Calculated properties

CaBiS2I (C2/m) was studied in rev-vdW-DF2, where its magnetic moment equals 0.00 μB per atom.
tetragonal Zr₃O₄F₄ (No. 121) was studied in r²SCAN, where its magnetic moment equals 0.00 μB per atom.
LuRe2Si2 (I4/mmm) was studied in r²SCAN, where its magnetic moment equals 0.00 μB per atom.
cubic Pd₂Sb (No. 225) was studied in r²SCAN, where its magnetic moment equals 0.00 μB per atom.
tetragonal Cu₂ZnI₄ (No. 121) was studied in r2SCAN+rVV10, where its magnetic moment equals 0.00 μB per atom.
monoclinic YCuCdP₂ (No. 11) was studied in r2SCAN+rVV10, where its magnetic moment equals 0.00 μB per atom.
Within r2SCAN+rVV10, monoclinic TlNbOCl₄ (No. 5) is found to have a magnetic moment of 0.00 μB per atom.
Within vdW-DF-cx, SnSe (R-3m) is found to have a magnetic moment of 0.00 μB per atom.